Simulation summary

When an Al-for-Zn substitution in zinc rhodate in No. 227 is calculated with r2SCAN with HSE06 band edges (remark: further charges may be stable), the transition level above valence band (+1/0) is 2.69 eV and the transition level below conduction band (+1/0) is 0.21 eV. When a complex of a P-for-N substitution and a Sc-for-Ga substitution in gallium mononitride is calculated with HSE06 (remark: P_N–Sc_Ga(+6) can rearrange into a lower defect; P_N–Sc_Ga(+6) may not be converged), the metastable transition level above valence band (+6/+5) is 0.46 eV and the metastable transition level below conduction band (+6/+5) is 2.74 eV.